crystal, space group, system, theory, remark, Fermi contact term for ⁶⁹Ga [MHz], dipolar hyperfine coupling T(⁶⁹Ga) (A∥ = A_iso + 2T) [MHz]
wurtzite GaN, P63mc, "Fe on Ga's site next to Ge on Ga's site, charge 0, spin 2, about C1 symmetry, nucleus: Ga with 4 N at 1.91 to 1.96 Å, 3.19 Å from the atom with the most spin", PBEsol on HSE06 geometries, the isotropic part lacks core polarization, 11.5, 0.91